- cubic perovskite RbHgF3, n-type conduction: HSE06 + SOC Seebeck coefficient (1e+18 cm⁻³ doping, 600 K) -458 uV/K, Seebeck coefficient (1e+19 cm⁻³ doping, 600 K) -264 uV/K, Seebeck coefficient (1e+20 cm⁻³ doping, 600 K) -99 uV/K
- ZnHf(SO4)3 (space group R3c): DFT-r2SCAN average electronic dielectric constant 2.58
- Cd2Sn2As3P (space group C2), at T = 600 K: r²SCAN+rVV10 median heat-carrier MFP 100 nm, median heat-carrier speed 2.2 km s⁻¹, median lifetime of the phonons responsible for heat conduction 46 ps
- CuAs2O6 (space group C2/m), at T = 300 K: DFT-r2SCAN median speed of the phonons responsible for heat conduction along the hardest heat-flow direction 2.1 km s⁻¹, median lifetime of the phonons responsible for heat conduction along the hardest heat-flow direction 12 ps
- CsErZnSe3 (cesium erbium zinc selenide) (space group Cmcm), at T = 600 K: r²SCAN+rVV10 third-order anharmonic force in classically sampled thermal configurations as a percent of the harmonic force 29, 4ph percentage of the scattering rate of heat-carrying modes 22, 100 × κC/(κP + κC) 13
- TiFeIrAl intermetallic (space group F-43m): DFT-r2SCAN electron Fröhlich parameter αe 0.198, electron polaron binding energy Ep 8.7 meV, hole polaron coupling constant (Froehlich alpha) 0.149, hole-polaron binding energy Eb 6.5 meV, polaron-renormalized hole effective mass 0.44 mₑ, average LO phonon energy 44 meV
- LiCeO2 (lithium cerium oxide) (space group P2_1/c): r²SCAN+U and HSE06 electronic contribution to the dielectric constant 4.08, ionic dielectric constant 17.2, optical refractive index 2.02, birefringence 0.015, below-gap reflectance 0.114, αel 6.14 Å³ per formula unit
- AlSiSe3 (space group P-31m), at T = 300 K: r²SCAN+rVV10 median heat-carrier MFP 57 nm, median heat-carrier speed 3.0 km s⁻¹, median lifetime of the phonons responsible for heat conduction 16 ps
- C12H36Cl2MoP4 (space group I-42m): r²SCAN+rVV10 maximum phonon frequency 3153 cm⁻¹
- CoWO3F2 (space group Cmcm), at 300 K: r²SCAN+U a-axis κph within one 100 nm crystallite 2.7 W/(m K), lattice thermal conductivity κL of an individual 100 nm crystallite along the b axis 1.9 W/(m K), lattice thermal conductivity κL of an individual 100 nm crystallite along the c axis 1.7 W/(m K)
- SrY2Si3O10 (space group P-1), at T = 600 K: DFT-r2SCAN median heat-carrier MFP 7.8 nm, median heat-carrier speed 2.9 km s⁻¹, median lifetime of the phonons responsible for heat conduction 2.5 ps
- Y3IrPt2Sn3 (space group P-62m): DFT-r2SCAN plasma energy ħω_p 3.6 eV, rms Fermi velocity 0.53 ×10⁶ m/s, density of states at the Fermi level for both spins 0.38 per eV per atom, electron–phonon coupling constant λ 0.22, transport electron-phonon coupling constant 0.23, phonon energy ħω where cumulative λtr(ω) reaches λtr/2 14 meV